First-principles data

[HISS+SOC] Pt-Pb compound PtPb2 [No. 140], (100) facet, d_slab = 10.5 Å: electronic DOS in a window of about ±0.2 eV centered on the Fermi energy = 0.463 states/eV per atom